At the PBEsol ΔSCF on r²SCAN+rVV10 geometries level, a surface O atom (bonded to 3 Hf; 3.9 Å below the adsorbate-free surface's top heavy atom) beside reacted Si(nPr)Cl3 (split into C3H7Cl2Si (on O) and Cl (on Hf)) on OH-terminated amorphous HfO2 (6.7 OH nm⁻²) (coverage = 0.84/nm2) (remark: its lab check passed, but had no case like this; one small patch, and a learned potential made the glass; other products may be lower) shows a core-level O 1s binding energy (from the vacuum level of the adsorbate-free surface, calibrated to one measured line) of 534.32 eV and a core-level O 1s binding-energy shift (relative to the substrate's own line) of -0.19 eV.